{"formula": "zinc-blende SiGe", "sg": "F-43m", "case": "N on Si's site, an ordered alloy, in its lowest form at each charge", "xc": "HSE", "remark": "the same atoms are lower as another defect; not checked against measurements", "ε(0/-1) − E_VBM at ΔV/V = -1.5% (hydrostatic) [eV]": 0.835, "ε(0/-1) − E_VBM at ΔV/V = +1.5% (hydrostatic) [eV]": 0.784, "defect level (0/-1) above Ev with -2% biaxial strain in the (001) plane, in the energetically preferred orientation [eV]": 0.738, "defect level (0/-1) above Ev with +2% biaxial strain in the (001) plane, in the energetically preferred orientation [eV]": 0.579, "CTL (0/-1) from the valence band edge at -1% strain, [110] uniaxial loading, most favourable orientation [eV]": 0.683, "CTL (0/-1) from the valence band edge at +1% strain, [110] uniaxial loading, most favourable orientation [eV]": 0.687}
{"formula": "hydroxylated monoclinic HfO2(-111) with 2.3 terminal and 2.3 bridging OH/nm²", "case": "reaction O-Hf(C5H5)(NMe2)2* + O3 → O-Hf(NMe2)2(C5H5O3)* (oxidant's insertion; following O-H* + HfCp(NMe2)3 → O-Hf(C5H5)(NMe2)2* + HNMe2; the grafted Hf is bonded to two O of the surface), 1.31 nm² cell", "xc": "transition-state theory on rev-vdW-DF2//r2SCAN+rVV10", "remark": "not checked against measurements; a barrierless path may exist; one determinant describes ozone poorly", "log k (base 10, s⁻¹) referenced to the adsorbed state, T = 300 °C": 9.4, "log k (base 10, s⁻¹) referenced to the adsorbed state, T = 400 °C": 9.7}